{"compound": "bare (001) surface of monoclinic HfO₂", "system": "Cl atom (bonded to Hf of the surface) of reacted Cl2 (split into Cl (on Hf) and Cl (on O)), adsorbed at a surface density of 0.95 × 10¹⁴ per cm²", "method": "r²SCAN on r²SCAN+rVV10 geometries", "remark": "the surface is metastable, as it has a lower form; other products may be lower", "Bader charge of Cl (ground state) [e]": -0.67, "Bader charge of Cl (with the core hole, counting its charge) [e]": 0.07, "adsorbate's gain of Bader electrons with the core hole (which overstates the charge transfer)": 0.26}